Calculations on the S_{i} defect in Zn4BeS5 (space group I-4m2, no. 119) with r2SCAN with HSE06 band edges yield a unpaired electrons (charge +2) of 0.00, a unpaired electrons (charge +1) of 1, a unpaired electrons (charge 0) of 0.00, a unpaired electrons (charge -1) of 1 and a unpaired electrons (charge -2) of 0.00.
Calculations on the Mg_{Sb} defect in SbP5O14 (space group Pnma, no. 62) with r2SCAN with HSE06 band edges (remark: further charges may be stable) yield a unpaired electrons (charge 0) of 1 and a unpaired electrons (charge -1) of 0.00.
Calculations on Al vacancy in Ga3AlN4 (space group P-43m) with r2SCAN with HSE06 band edges yield a unpaired electrons (charge -2) of 1 and a unpaired electrons (charge -3) of 0.00.
Calculations on Cd vacancy in Cd4Te3Se (space group P-43m) with r2SCAN+rVV10 with HSE06 band edges yield a unpaired electrons (charge +2) of 0.00, a unpaired electrons (charge 0) of 0.00, a unpaired electrons (charge -1) of 1 and a unpaired electrons (charge -2) of 0.00.
Calculations on Cu on V's site in Cu3VTe3S (space group R3m) with r2SCAN with HSE06 band edges yield a unpaired electrons (charge -2) of 2.
With r2SCAN+rVV10 with HSE06 band edges, we obtain for the Ag_{In} defect in Ag2In2SeS3 (space group C2, no. 5) (remark: further charges may be stable) a unpaired electrons (charge 0) of 2, a unpaired electrons (charge -1) of 1 and a unpaired electrons (charge -2) of 0.00.
With r2SCAN with HSE06 band edges, we obtain for C on N's site in Ba2ZnN2 (space group I4/mmm) a unpaired electrons (charge +1) of 2, a unpaired electrons (charge 0) of 1 and a unpaired electrons (charge -1) of 0.00.
With r2SCAN with HSE06 band edges, we obtain for Mn on Mg's site in Mg2HgZnS4 (space group I-42m) (remark: Its formation energy is below zero at every Fermi level, so either the crystal takes up this defect in bulk, or a competing phase that would limit it isn't listed) a unpaired electrons (charge +2) of 3, a unpaired electrons (charge +1) of 4 and a unpaired electrons (charge 0) of 5.
With r2SCAN with HSE06 band edges, we obtain for Ca vacancy in CaF2 (space group Fm-3m) a unpaired electrons (charge +1) of 1, a unpaired electrons (charge 0) of 0.00, a unpaired electrons (charge -1) of 1 and a unpaired electrons (charge -2) of 0.00.
Calculations on the C_{N} defect in CaCuN (space group P42/mmc, no. 131) with r2SCAN with HSE06 band edges yield a unpaired electrons (charge +1) of 2 and a unpaired electrons (charge -1) of 0.00.
Calculations on the Sb_{Te} defect in InGa2Te3 (space group C2/m, no. 12) (site 4i at 0.16 0 0.69) with r2SCAN+rVV10 with HSE06 band edges yield a unpaired electrons (charge 0) of 1 and a unpaired electrons (charge -1) of 0.00.
Calculations on the N_{S} defect in Ac3Si2S8I (space group C2/c, no. 15) (site 8f at 0.15 0.1 0.85) with r2SCAN+rVV10 with HSE06 band edges (remark: further charges may be stable) yield a unpaired electrons (charge 0) of 1 and a unpaired electrons (charge -1) of 0.00.
Calculations on the Li_{Ga} defect in K2LiGaF6 (space group Fm-3m, no. 225) with r2SCAN with HSE06 band edges (remark: further charges may be stable) yield a unpaired electrons (charge -1) of 1 and a unpaired electrons (charge -2) of 0.00.
With r2SCAN+rVV10 with HSE06 band edges, we obtain for the Mg_{Si} defect in Cu2MgSiTe4 (space group I-42m, no. 121) a unpaired electrons (charge -1) of 1 and a unpaired electrons (charge -2) of 0.00.
With r2SCAN+rVV10 with HSE06 band edges, we obtain for the V_{Te} defect in AgCuAl2Te4 (space group I-4, no. 82) a unpaired electrons (charge +2) of 0.00, a unpaired electrons (charge 0) of 0.00, a unpaired electrons (charge -1) of 1 and a unpaired electrons (charge -2) of 0.00.
With r2SCAN with HSE06 band edges, we obtain for the O_{i} defect in TiSn9O20 (space group C2/m, no. 12) a unpaired electrons (charge +2) of 0.00, a unpaired electrons (charge +1) of 1, a unpaired electrons (charge 0) of 0.00, a unpaired electrons (charge -1) of 1 and a unpaired electrons (charge -2) of 0.00.